{"formula": "reaction RuCp2* → Ru(Cp)* + (Cp)* on Ru(0001) precovered with 10.1 O per nm²", "case": "1.59 nm² of surface per periodic cell", "xc": "RPBE//rev-vdW-DF2", "remark": "DFT didn't follow the whole path; the reactant is unbound in this method, so this means little", "activation barrier from the adsorbed reactant [eV]": 2.37}
{"formula": "reaction Si2H6* → 2 SiH3* on Si-terminated C54-TiSi2(111) precovered with 1.7 C6H6 per nm²", "case": "1.82 nm² of surface per periodic cell", "xc": "rev-vdW-DF2", "remark": "this method missed its lab check on clean surfaces' barriers; an adsorbed state may be short-lived; it may split as it lands; the saddle is mainly another motion than the bond's breaking; further bonds break past the saddle", "activation barrier from the adsorbed reactant [eV]": 0.15}
{"formula": "the reaction MoOF4* → MoOF3* + F* on Mo(110) precovered with 10.7 NH per nm²", "case": "1.12 nm² cell", "xc": "optB88-vdW//rev-vdW-DF2", "remark": "the same calculation in rev-vdW-DF2 missed its lab check on clean surfaces' barriers; the barrier may be too high, as the path starts above the reactants' lowest state; the layer rearranges into a higher form than its reference, and a lower one may exist", "activation barrier from the adsorbed reactant [eV]": 0.66, "energy of the transition state relative to the gas-phase reactant [eV]": -1.95, "energy of the transition state less that on the clean surface, both relative to the gas [eV]": 1.58}
{"formula": "reaction Al(C2H5)(hfac)* → Al(hfac)* + C2H5* on Al/Cu-terminated η2-CuAl(001) (axes b < c < a)", "case": "hfac: hexafluoroacetylacetonate", "xc": "optB88-vdW//rev-vdW-DF2", "remark": "the same calculation in rev-vdW-DF2 missed its lab check", "activation barrier from the adsorbed reactant [eV]": 1.61}